Calculated properties

bare Al(111), ordered monolayer of the alcohol C18H38O (R-OH → RO* + ½ H2, R = octadecyl); rev-vdW-DF2 (remark: not checked against measurements; a thicker slab binds a little more weakly; a small difference, which magnifies errors); incremental reaction energy per added molecule (3.63 → 4.15 nm⁻², negative if exothermic) -2.7 eV; incremental reaction energy per added molecule (4.15 → 4.84 nm⁻², negative if exothermic) -2.0 eV
(111) face of bare nickel, ordered monolayer of the carboxylic acid C7H5F9O2 (R-COOH → RCOO* + ½ H2, R = 1H,1H,2H,2H-perfluorohexyl); optB88-vdW on rev-vdW-DF2 geometries (remark: not checked against measurements; a small difference, which magnifies errors); incremental reaction energy per added molecule (2.40 → 2.75 nm⁻², negative if exothermic) -0.8 eV; incremental reaction energy per added molecule (2.75 → 3.21 nm⁻², negative if exothermic) -2.1 eV